Calculated properties

[r²SCAN, from the optical spectrum] YCuSi (P63/mmc): plasma frequency ωp of the free electrons = 2.87 eV
[r²SCAN, from the optical spectrum] hexagonal CaAlB4 (P6/mmm, #191): plasma frequency ωp of the free electrons = 4.73 eV
[r²SCAN, from the optical spectrum] cubic Ba8Ge (Fm-3m, #225): plasma frequency ωp of the free electrons = 1.47 eV
[r²SCAN+rVV10, from the optical spectrum] tetragonal YTe5 (P4/nmm, #129): plasma frequency ωp of the free electrons = 6.97 eV
[r²SCAN, from the optical spectrum] hexagonal LiAuSn (P6_3/mmc, #194): plasma frequency ωp of the free electrons = 6.52 eV
[r²SCAN+rVV10, from the optical spectrum] cubic Ba4PdHg3 (Im-3m, #229): plasma frequency ωp of the free electrons = 4.42 eV
[PBEsol, from the optical spectrum] trigonal HfNb2C3 (P-3m1, #164), wavelength: 633, thickness: 10: plasma frequency ωp of the free electrons = 5.50 eV
[r²SCAN, from the optical spectrum] cubic PtCdSn (F-43m, #216), wavelength: 633, thickness: 10: plasma frequency ωp of the free electrons = 7.14 eV
[PBEsol, from the optical spectrum] monoclinic RhIrO4 (P2_1/c, #14), wavelength: 633, thickness: 200: plasma frequency ωp of the free electrons = 3.35 eV
[PBEsol, from the optical spectrum] Au2Sb4Te3 (P-3m1), wavelength: 633, thickness: 10: plasma frequency ωp of the free electrons = 6.23 eV
[r²SCAN+rVV10, from the optical spectrum] orthorhombic Hg4ZrCl5 (Amm2, #38), wavelength: 633, thickness: 10: plasma frequency ωp of the free electrons = 3.32 eV
[r²SCAN+rVV10, from the optical spectrum] orthorhombic NbPdSi (Pnma, #62): plasma frequency ωp of the free electrons = 2.84 eV